ZnGeN2 (11-20) (R3m), film 6.4 angstroms in thickness by HSE → calculated smallest direct gap 1.825 eV [lab value: bulk ZnGeN2 (Pna21): band gap = 3.2 eV]
Mg2RuIn (P63/mmc), (0001) surface, 8.3 Å film by r²SCAN → surface energy σ 0.97 J/m^2
ZrCu6Ga6 (Immm), Mn substituting for Cu (site 1 of 2), 16.7% Mn by HISS → density of states within about 0.4 eV of the Fermi energy 0.218 states/eV per atom, spin polarization near EF -12.80 %, total magnetization of the cell 4.242 μ_B, maximum local spin moment 4.142 μ_B
Mg2InPN4 (Pmn21), Ge substituting for In, 1 in 8 by PBEsol+D3 (remark: doubtful: it includes the strain energy of another functional's geometry) → energy of substitution 1.14 eV
MgNi2P2 (I4/mmm), Co atom occupying a Ni lattice site, 1/10 substitution by HSE → energy of substitution 0.62 eV
Ag9In2Ga (P4/mmm) by SCAN+rVV10 → density of states within about 0.4 eV of the Fermi energy 0.313 states/eV per atom
AgNCO (P21/m), Cl atom occupying an O lattice site, 1/8 substitution by HSE06+D3(BJ) → calculated max. energy gap near EF 2.748 eV, calculated energy gap between occupied and unoccupied states 0.537 eV, total magnetization of the cell 1 μ_B, maximum local spin moment 0.222 μ_B
thortveitite-type Sc2Ge2O7 (110), film 10.3 angstroms in thickness by HSEsol → E_vac − E_CBM 2.65 eV
Rb2NbCl6 (Fm-3m), (111) surface, 5.7 Å film by WC → calculated bandgap energy 0.00 eV
ZrPt6Ag (P4/mmm) by BEEF-vdW → density of states within about 0.4 eV of the Fermi energy 0.821 states/eV per atom
TaSe2 (P-6m2), 2D form, 3 monolayers by r2SCAN+D3(BJ) → density of states within about 0.2 eV of the Fermi energy 0.771 states/eV per atom
UB12 (001) (Fm-3m), film 11.1 angstroms in thickness by HSE (remark: doubtful: it includes the strain energy of another functional's geometry) → surface energy σ 4.22 J/m^2
Ti4Fe3RuAl8 (P-43m) by MACE-MPA-0+D3(BJ) (machine-learned potential) → aggregate shear-wave velocity VS 3.160 km s⁻¹, θD from elastic constants 444.9 K
YCu11Zn (P-1), neutral Cu vacancy (next to 10 Cu), 26-atom cell, from the pure elements by LDA (remark: doubtful: it includes the strain energy of another functional's geometry) → energy of formation 1.35 eV
Hf4TiC5 (100) (I4/m), film 3.6 angstroms in thickness by rev-vdW-DF2 → work function φ 3.90 eV
MgNi3 (10-10) (P63/mmc), film 8.9 angstroms in thickness by GGA-PBEsol → density of states within about 0.2 eV of the Fermi energy 1.070 states/eV per atom, spin polarization near EF -49.69 %, maximum local spin moment 0.478 μ_B